orthorhombic osmium tetraphosphide (space group C222₁) / DFT-PBEsol / polycrystalline shear wave velocity: 4.160 km s⁻¹ / Debye characteristic temperature from elastic data: 551.1 K
NaClF6 (space group R-3m) / DFT-HSE06 / crystal density: 2.463 g/cc / average nearest-neighbor distance ⟨d_NN⟩: 1.919 Å / a-axis length: 5.259 Å / unit cell dimension c: 14.56 Å / mean distance between the sodium site and the 12 closest atoms: 2.976 Å
Y8Pd (space group P-62m), -2.4% biaxial strain in the (0001) plane / DFT-PBEsol / DOS near E_F (about ±0.2 eV): 1.174 states/eV per atom / ΔE vs. the undeformed cell: 8.855 meV per atom / average in-plane normal stress (+ tensile, − compressive): -2.164 GPa
monoclinic MgAg₂MnO₄ (space group P2/m), -2.25% isotropic strain within the (001) plane / HSE12s / theoretical band-gap energy: 1.6 eV
orthorhombic Ru₃In₂B₂ (space group Cmmm) / DFT-PBEsol / lowest Γ-point phonon frequency excluding acoustic modes (imaginary reported as negative): 43.31 cm⁻¹
orthorhombic CoFe₃N₄ (space group Fmm2) / MACE-MPA-0 (machine-learned potential) / energy relative to the ordered Pc structure: 1.860 meV per atom
Sn3S5Te (space group P3m1), on the lattice of Zr3S5Te / r²SCAN+D3(BJ) / average nearest-neighbor distance ⟨d_NN⟩: 2.617 Å / d_avg (Sn site to first-shell neighbours): 2.585 Å
cubic TaSTe (space group F4̄3m) / vdW-DF-cx / ΔE_f: -0.8 eV per atom
BeCdHgSe3 (space group P3m1), -1% biaxial strain in the (0001) plane / DFT-HSE06 / strain perpendicular to the (0001) plane: 0.686 %
hexagonal Co₂Al₃ (space group P6₃/mmc), at p = 6 GPa / DFT (LDA) / DOS near E_F (about ±0.2 eV): 0.750 states/eV per atom
orthorhombic CdTiN₂ (space group Pna2₁) / B3PW91 / theoretical minimum vertical band gap: 3.935 eV
monoclinic PdTa₂Se₆ (space group C2/m), in the PdV₂Se₆ lattice / r²SCAN+D3(BJ) / DOS near E_F (about ±0.2 eV): 0.444 states/eV per atom
monoclinic C₁₈H₁₀Cl₂P₂ (space group P2₁/c) / rVV10 / ΔE_f: -0.1 eV per atom
monoclinic ordered Mg₀.₅Cd₀.₂₅Hg₀.₂₅Se₀.₂₅Te₀.₇₅ (space group Pm) / DFT-r2SCAN / theoretical minimum vertical band gap: 1.397 eV
orthorhombic MgSc₅Cu₃Ni₃ (space group Imm2) / DFT-PBEsol / cell volume per atom: 16 Å3/atom
hexagonal CoPtNi₆ (space group P6̄m2) / DFT-r2SCAN / ΔE_f: 0.0 eV per atom
β-mercuric sulfide (space group F4̄3m), under uniaxial strain of +3.6% in the [110] direction / DFT (LDA) / ΔE vs. the undeformed cell: 4.401 meV per atom / uniaxial stress (tension positive): 1.686 GPa
trigonal Hf₃S₂Te₄ (space group P3m1) / HSE06+D3(BJ) (remark: doubtful: it includes the strain energy of another functional's geometry) / ΔE_f: -1.2 eV per atom
trigonal Fe₃Co₂Ni₅ (space group P3m1) / mBEEF / DOS near E_F (about ±0.2 eV): 0.849 states/eV per atom / electron spin polarization in an energy window around E_F: -68.19 % / maximum site-projected spin moment: 2.708 Bohr magnetons
orthorhombic ordered Zr₁.₅Ti₁.₅CN₂ (space group Pmm2) / DFT-r2SCAN / DOS near E_F (about ±0.4 eV): 0.329 states/eV per atom
trigonal SrPtTeO₆ (space group P312) / r²SCAN0 / theoretical band-gap energy: 5.2 eV
hexagonal Pd₅AuSn₃ (space group P6₃/mcm) / DFT-HSE06 / cell volume per atom: 17 Å3/atom
tetragonal Sc₄In₃N₇ (space group I4/mmm), I4/mmm-type order, 38% pairs of dissimilar atoms / TPSS / theoretical band-gap energy: 0.5 eV
orthorhombic bismuth tantalate (space group Cmc2₁) / DFT-HSE06 / theoretical band-gap energy: 4.1 eV [experimental value: BiTaO4 (phase not stated): band gap 2.7 eV]
1T-silicon ditelluride (space group P3̄m1), uniaxial [11̄00] strain of +2.4%, laterally clamped / HSE06+D3(BJ) (remark: doubtful: the k-mesh, or the interpolation on it, may be too coarse) / DOS near E_F (about ±0.2 eV): 0.316 states/eV per atom
tetragonal V₂FeCo (space group P4/mmm) / DFT-PBEsol / M_orb for the most magnetic atomic species: 0.038 Bohr magnetons
BaAu2SiS3Se (space group C2), C2 order with 40% unlike pairs / DFT-r2SCAN / energy relative to the P1 ordering with 50% unlike pairs: -1.044 meV per atom
antiperovskite Fe₃CuN / rSCAN / cell volume per atom: 11 Å3/atom
monoclinic carbon tetrabromide (space group C2/c), at p = 4 GPa / PET-OMAD-S+D3(BJ) (machine-learned potential) (remark: without LO-TO splitting) / highest optical phonon frequency at Γ: 660 cm⁻¹
rhombohedral S (space group R-3), -1.5% biaxial strain in the (11-20) plane / rev-vdW-DF2 / strong optical absorption onset E_onset at 10 μm⁻¹: 2.603 eV / R(589 nm): 28.92 % / real part of the complex refractive index at 589 nm: 3.324 / extinction coefficient at 589 nm: 0.079 / real part of the complex refractive index at 193 nm: 1.752 / extinction coefficient at 193 nm: 0.597 [experimental value: unstrained S (orthorhombic, Fddd): refractive index 2.04 (at 589 nm)]
rhombohedral FeTlO₃ (space group R3̄), shear strain of +0.75% between the [11̄00] and [112̄0] directions / DFT-r2SCAN / average nearest-neighbor distance ⟨d_NN⟩: 1.955 Å / shortest Fe–X distance (X in the first shell): 1.842 Å / first-shell Fe bond distance (max.): 1.849 Å
rhombohedral Pb₃MgSe₄ (space group R3̄m) / DFT-HSE06 / theoretical minimum vertical band gap: 0.921 eV